compound & space group & functional & result \\
\hline
triclinic CsSbH2Cl8 & P-1, #2 & r2SCAN+rVV10 & cesium 5p occupation number per atom 6.0; centre of gravity of the occupied Cs 5p states with respect to the top of the valence band -5.73 eV; antimony 5s occupation number per atom 1.3; centre of gravity of the occupied Sb 5s states with respect to the top of the valence band -10.03 eV; antimony 5p occupation number per atom 2.2; hydrogen 1s occupation number per atom 0.4 \\
Cs5CuPoO2 & P4/mmm & r2SCAN+rVV10 & oxygen 2p occupation number per atom 5.3; centre of gravity of the occupied O 2p states with respect to the top of the valence band -2.19 eV \\
Sc3Rh2Si3 & Cmcm & r²SCAN & scandium 3d occupation number per atom 1.8; normalized first moment of the occupied Sc 3d projected density of states about EF -2.12 eV; rhodium 4d occupation number per atom 8.4; normalized first moment of the occupied Rh 4d projected density of states about EF -3.24 eV; silicon 3p occupation number per atom 3.1; normalized first moment of the occupied Si 3p projected density of states about EF -3.33 eV \\
trigonal NiV2Se4 & P-3m1, #164 & r2SCAN+rVV10 & nickel 3d occupation number per atom 8.6; centre of gravity of the occupied Ni 3d states with respect to the top of the valence band -2.69 eV; vanadium 3d occupation number per atom 3.7; centre of gravity of the occupied V 3d states with respect to the top of the valence band -2.01 eV; selenium 4p occupation number per atom 4.6; centre of gravity of the occupied Se 4p states with respect to the top of the valence band -3.51 eV \\